compound	system	functional	remark	result
gaseous 4-NCC6H4NH2	name: 4-aminobenzonitrile	binary-encounter-Bethe (BEB) theory on G0W0 levels//ωB97X-D3(BJ)	this method missed its lab check	maximum total ionisation cross section by electron impact 18.9 Å²
gaseous SiCpH	name: (cyclopentadienyl)hydridosilicon	binary-encounter-Bethe (BEB) theory on Hartree-Fock orbitals with an ωB97M-V threshold	this method missed its lab check	maximum total ionisation cross section by electron impact 15.0 Å²
gaseous MoF4(OH)	name: tetrafluoro(hydroxo)molybdenum	binary-encounter-Bethe (BEB) theory on G0W0 levels//ωB97X-D3(BJ)	not checked against measurements	maximum total ionisation cross section by electron impact 10.8 Å²; E(σ_max) for electron-impact ionization 110 eV
gaseous Et2S2	name: diethyl disulfide	binary-encounter-Bethe (BEB) theory on G0W0 levels//ωB97X-D3(BJ)	this method missed its lab check	maximum total ionisation cross section by electron impact 20.2 Å²